r²SCAN run on La3ScO (space group No. 221), neutral vacancy on the La sublattice, 35-atom cell, from the pure elements finished: formation energy E_f = 2.28 eV
r2SCAN+rVV10 run on YbNiAl (10-10) surface (space group No. 189), 11.4 Å film finished: electron work function = 2.99 eV
vdW-DF2 run on CaMnIrGe2 (space group No. 119) finished: mean density of states in a window of roughly ±0.4 eV centred on E_F = 0.504 states/eV per atom, degree of spin polarisation around E_F = -31.18 %, maximum atom-resolved spin moment = 2.469 μ_B
MEAM (force field) run on Co4Fe3Ni (space group No. 187) finished: atomic volume = 11.4 Å³/atom
r2SCAN-L run on BaCa3Co2Na2N2 (space group No. 69) finished: mean density of states in a window of roughly ±0.4 eV centred on E_F = 0.556 states/eV per atom
PET-MAD-S 1.6 (machine-learned potential) run on SnZrNb2S8 (space group No. 156), Sn-site Cu, 1 in 4 (remark: doubtful: it includes the strain energy of another functional's geometry) finished: substitutional energy = 2.40 eV
PBEsol run on MoNiCuAl (space group P4mm), Ag substituting for Cu, 12.5% Ag finished: mean density of states in a window of roughly ±0.4 eV centred on E_F = 0.564 states/eV per atom
HSE06 run on Zr4NiBi2 (space group I4/mcm), (101) surface, 9.2 Å film finished: theoretical bandgap = 0.00 eV